Computed values

With transition-state theory on optB88-vdW//r2SCAN+rVV10, we obtain for the reaction [C6H6N]* + MoO2Br2 → Br* + [C6H6N]MoO2Br at a full inhibitor layer of aniline (bound by aniline → C6H6N* + ½ H2; 4.5 per nm²) on bare TiN(100) slab (1.78 nm² cell, gas at 10 Pa) (remark: not checked against measurements; from a constrained structure, not a true saddle; in the adsorbed product the ligand only bridges to the surface; its electronic state is in doubt; other bonds change too; the top may be a constrained point on the way into the layer; with estimated vibrations) a log10(r_net / s⁻¹) per site at 250 °C, competing reactions neglected of -18.7, a log10(r_net / s⁻¹) per site at 400 °C, competing reactions neglected of -14.9 and a log10(r_net / s⁻¹) per site at 550 °C, competing reactions neglected of -12.5. Calculations on the reaction O-H* + Ru(PhEt)(Et-chd) → O-Ru(Et-chd)(PhEt·H)* (Ru(PhEt)(Et-chd) = (1-ethyl-1,4-cyclohexadiene)(ethylbenzene)ruthenium) on β-Si3N4(0001) with surface group densities of 6.0 nm⁻² (OH) and 6.0 nm⁻² (NH) (1.50 nm² cell, gas at 10 Pa) with transition-state theory on r2SCAN+rVV10 (remark: this method missed its lab check on sticking probabilities; a lower path may exist; the product can fall back, so it assumes a further step that takes 1 s; the slab has a lower form; with estimated vibrations) yield a log10(r_net / s⁻¹) per site at 150 °C, competing reactions neglected of -15.4, a log10(r_net / s⁻¹) per site at 250 °C, competing reactions neglected of -15.6, a log10(r_net / s⁻¹) per site at 350 °C, competing reactions neglected of -15.7 and a log10(r_net / s⁻¹) per site at 450 °C, competing reactions neglected of -15.7. With transition-state theory on r2SCAN+rVV10, we obtain for the reaction O-H* + Mo(NtBu)2(NMe2)2 → O-Mo(NtBu)(NHtBu)(NMe2)2* (Mo(NtBu)2(NMe2)2 = bis(tert-butylimido)bis(dimethylamido)molybdenum) on OH-terminated amorphous SiO2 (4.1 OH nm⁻²) (1.45 nm² cell, gas at 10 Pa) (remark: this method missed its lab check on sticking probabilities; a lower path may exist; one patch of a glass that a learned potential made; the adsorbed and transition states count from slightly different forms of the surface; the product can fall back, so it assumes a further step that takes 1 s; the reference surface relaxed to a lower form; the slab has a lower form; with estimated vibrations) a log10(r_net / s⁻¹) per site at 150 °C, competing reactions neglected of -1.0, a log10(r_net / s⁻¹) per site at 250 °C, competing reactions neglected of -4.9, a log10(r_net / s⁻¹) per site at 350 °C, competing reactions neglected of -7.5 and a log10(r_net / s⁻¹) per site at 450 °C, competing reactions neglected of -9.3. With transition-state theory on rev-vdW-DF2//r2SCAN+rVV10, we obtain for the reaction IMe → C5H7N2* + H* (by C-H scission; IMe = 1,3-dimethylimidazol-2-ylidene) on clean tungsten (110) surface (1.13 nm² cell, gas at 10 Pa) (remark: this method missed its lab check on sticking probabilities; assumes that the H is carried off) a log10(r_net / s⁻¹) per site at 150 °C, competing reactions neglected of 2.4, a log10(r_net / s⁻¹) per site at 250 °C, competing reactions neglected of 4.1, a log10(r_net / s⁻¹) per site at 350 °C, competing reactions neglected of 4.3 and a log10(r_net / s⁻¹) per site at 450 °C, competing reactions neglected of 4.3. With transition-state theory on HSE06-D3(BJ)//r2SCAN+rVV10, we obtain for the reaction O-H* + Mo(MeCp)(CO)2(NO) → O-Mo(CO)2(NO)* + MeCpH (Mo(MeCp)(CO)2(NO) = dicarbonyl(methylcyclopentadienyl)(nitrosyl)molybdenum) at a full inhibitor layer of acetylacetone (enol) (bound by Hacac + OH* → C5H7O2* + H2O; 3.6 per nm²) on amorphous Al2O3 with 7.2 OH per nm² (1.11 nm² cell, gas at 10 Pa) (remark: not checked against measurements; a surface atom is drawn up, over an unknown barrier; an unconfirmed saddle; one patch of a glass that a learned potential made; the slab has a lower form; with estimated vibrations) a log10(r_net / s⁻¹) per site at 150 °C, competing reactions neglected of -30.3, a log10(r_net / s⁻¹) per site at 250 °C, competing reactions neglected of -25.0 and a log10(r_net / s⁻¹) per site at 350 °C, competing reactions neglected of -21.3. Calculations on the reaction phenol → C6H5O* + H* (by C-H scission) on bare Ru(0001) (1.01 nm² cell, gas at 10 Pa) with transition-state theory on r2SCAN+rVV10 (remark: this method missed its lab check on sticking probabilities; assumes that the H is carried off; with estimated vibrations) yield a log10(r_net / s⁻¹) per site at 150 °C, competing reactions neglected of 4.1, a log10(r_net / s⁻¹) per site at 250 °C, competing reactions neglected of 4.4, a log10(r_net / s⁻¹) per site at 350 °C, competing reactions neglected of 4.3 and a log10(r_net / s⁻¹) per site at 450 °C, competing reactions neglected of 4.3. With transition-state theory on optB88-vdW//r2SCAN+rVV10, we obtain for the reaction RuO4 → RuO3* + O* on Mo(110) + (2×1)-O(3-fold hollow) at θ = 1/2 (1.12 nm² cell, gas at 10 Pa) (remark: r2SCAN+rVV10 missed its lab check on sticking probabilities; a higher saddle may lie on the way; includes a rearrangement of the surface; other bonds change too; the adsorbed molecule has a nearly broken bond; the product can fall back, so it assumes a further step that takes 1 s) a log10(r_net / s⁻¹) per site at 150 °C, competing reactions neglected of -3.2, a log10(r_net / s⁻¹) per site at 250 °C, competing reactions neglected of -2.5, a log10(r_net / s⁻¹) per site at 350 °C, competing reactions neglected of -2.1 and a log10(r_net / s⁻¹) per site at 450 °C, competing reactions neglected of -1.7. With transition-state theory on optB88-vdW//r2SCAN+rVV10, we obtain for the reaction [C2H3O2]* + Ru(dmbd)(CO)3 → [C2H3O2]Ru(dmbd)(CO)2* + CO (Ru(dmbd)(CO)3 = tricarbonyl(2,3-dimethylbutadiene)ruthenium) at a full inhibitor layer of acetic acid (bound by AcOH → C2H3O2* + ½ H2; 6.7 per nm²), less one molecule per cell, on clean copper (111) surface (1.48 nm² cell, gas at 10 Pa) (remark: not checked against measurements; an unconfirmed saddle; with estimated vibrations) a log10(r_net / s⁻¹) per site at 150 °C, competing reactions neglected of -19.3, a log10(r_net / s⁻¹) per site at 250 °C, competing reactions neglected of -16.3 and a log10(r_net / s⁻¹) per site at 350 °C, competing reactions neglected of -14.2.